First-principles data

With TM, we obtain for Ba2Hf3O8 (C2/m) (remark: doubtful: it includes the strain energy of another functional's geometry) a formation energy from the elements of -3.43 eV per atom.
With GGA-PBEsol, we obtain for La2Ni (C2/m) an a-axis length of 11.92 angstrom, a lattice parameter b of 3.755 angstrom and a length of lattice vector c of 8.732 angstrom.
Calculations on a slab model of the (110) surface of CoPdTiZr (about 8 Å thick (on the ordered crystal's own axes), with Ni for the outermost Co) with GGA-PBEsol yield an electronic density of states near the Fermi level (within about 0.2 eV) of 0.980 states/eV per atom.
Calculations on N4Y3Zr2 (P-3m1) with r²SCAN+SOC yield an electronic density of states near the Fermi level (within about 0.4 eV) of 0.381 states/eV per atom.
Calculations on a (0 0 1)-oriented CoGe surface (Pnma) (6.0 Å film) with GGA-PBEsol yield a surface energy of 2.05 J/m².
With vdW-DF-C09, we obtain for Ca3Pd2 (P4/mbm) (remark: doubtful: it includes the strain energy of another functional's geometry) a formation energy from the elements of -0.60 eV per atom.
Calculations on CoRuSc6 (I4/mmm) with HISS yield an electronic density of states near the Fermi level (within about 0.4 eV) of 0.450 states/eV per atom, a spin polarisation near the Fermi level of 75.27 % and a largest atomic spin magnetic moment of 1.612 μ_B.
With DFT-LDA, we obtain for the (10-10) surface of K2Pb2Ge2O7 (P-3) (15.0 Å film) (remark: doubtful: it includes the strain energy of another functional's geometry) a surface energy of 0.69 J/m².
With GGA-PBEsol, we obtain for Au substituting for Ir (next to 4 Ir, 6 Ta and 2 W) in Ta3WIr4 (Pmmm) (1 in 16) an electronic density of states near the Fermi level (within about 0.4 eV) of 0.625 states/eV per atom.
With GGA-PBEsol, we obtain for a (0 0 1)-oriented SScSe surface (C2/m) (15.1 Å film) a CBM depth below vacuum of 4.39 eV.
Calculations on a (101) film of ZrCo2Ni4 (about 11 Å thick (on the ordered crystal's own axes), with Au for the outermost Ni) with HSE yield a theoretical band gap E_g of 0.00 eV.
With r²SCAN+rVV10, we obtain for a (11-20)-oriented Cd2HgO3 surface (R-3m) (3.4 Å film) an ionization potential of 5.64 eV.
Calculations on the (100) surface of Ca2MgSbBi (Cmc21) (9.4 Å film) with optB88-vdW yield a CBM depth below vacuum of 3.13 eV.
With HISS, we obtain for a (1 0 0)-oriented Be2P4SiSn surface (I-4) (7.8 Å film) a WF of 5.17 eV.
Calculations on a (1 0 0)-oriented N3Ti4 surface (I4/mmm) (10.4 Å film) with DFT-LDA yield a WF of 3.38 eV.
Calculations on In substituting for Zn (4-fold site) in Ba2Au4AgZn3 (C222) (1 in 9) with r²SCAN yield an electronic density of states near the Fermi level (within about 0.4 eV) of 0.413 states/eV per atom.